Within MS-B86bl, orthorhombic Ga5AlN6 (space group Cmmm, orthorhombic) (+2% biaxial strain in the (001) plane, other dimensions held) is found to have a strain energy Es of 11.63 meV atom⁻¹ and a direction-averaged in-plane stress σip (positive for tension) of 9.014 GPa.

hexagonal Ni6SnSb (space group P-6m2, hexagonal) was studied in vdW-DF2, where its C33 equals 189.6 GPa, its C44 equals 31.73 GPa, its Poisson's ratio (Voigt–Reuss–Hill average) equals 0.351, its longitudinal acoustic velocity (polycrystalline average) equals 4.461 km s⁻¹, its polycrystalline shear wave velocity equals 2.136 km s⁻¹ and its Debye temperature derived from elastic moduli equals 295.2 K.

Within DFT-PBEsol, tetragonal strontium metatantalate (space group P4/mmm, tetragonal) is found to have a length of lattice vector a of 3.934 Å, a lattice parameter c of 7.958 Å, a ρ_calc of 7.354 g/cc and an average nearest-neighbor distance of 2.047 Å.

monoclinic CaAu2Sn2 (space group P21/m, monoclinic) was studied in DFT-PBEsol, where its bulk modulus B0 equals 70 GPa.

tetragonal TiSi4C5 (space group I-4, tetragonal) (+2.4% biaxial strain in the (001) plane) was studied in MS0, where its volume equals 11.2 A^3/atom.

tetragonal Pb3SnSeTe3 (space group P4/mmm, tetragonal) (+3% biaxial strain in the (001) plane) was studied in optB88-vdW, where its strain energy Es equals 20.05 meV atom⁻¹ and its direction-averaged in-plane stress σip (positive for tension) equals 2.843 GPa.

Within DFT-r2SCAN, NaCl-type barium oxide (at 1 GPa) is found to have a volume of 21.0 A^3/atom.

Within PBEsol+DMFT, cubic VRuAs (space group F-43m, cubic) is found to have a largest screened d-shell local moment in the paramagnetic phase of 0.072 μB and a maximum instantaneous local moment of a d shell of 1.780 μB.

Within DFT-r2SCAN, tetragonal Na2CaMgAs2 (space group P-4m2, tetragonal) is found to have a ρ_calc of 2.761 g/cc, an average nearest-neighbor distance of 2.846 Å, a length of lattice vector a of 4.663 Å, a lattice parameter c of 7.195 Å and a mean distance between the sodium site and the 14 closest atoms of 3.602 Å.

Within SevenNet-0 (machine-learned potential), cubic Sr8RuIr3 (space group Pm-3m, cubic) (+1% uniaxial strain along [111]) is found to have a volume of 32.8 A^3/atom.

Within DFT-r2SCAN, ZrTi2N3 (space group P4/mmm) is found to have a ΔHf of -1.88 eV/atom.

Within GFN1-xTB (tight binding), monoclinic ordered Ge0.625Si0.375 (space group Cm, monoclinic) (+2% biaxial strain in the (010) plane, other dimensions held) (remark: without LO-TO splitting) is found to have a highest-frequency Γ mode without LO–TO splitting of 307 cm^-1.

Within DFT-PBEsol, PbHgSn2Se4 (space group C2/m) is found to have a mean distance between the mercury site and the 6 closest atoms of 2.921 Å.

tetragonal Mg4Zn3O7 (space group I4/mmm, tetragonal) (-4.5% biaxial strain in the (001) plane) was studied in DFT-PBEsol, where its calculated band-gap energy equals 1.60 eV.

Within DFT-PBEsol, trigonal PbGe8Si3 (space group P3m1, trigonal) (+1.5% shear strain between [1-100] and [11-20]) (remark: without LO-TO splitting) is found to have a highest-frequency Γ mode without LO–TO splitting of 378 cm^-1.

Ag2TlPO4 (space group I-42m) was studied in HSEsol, where its calculated band-gap energy equals 3.14 eV.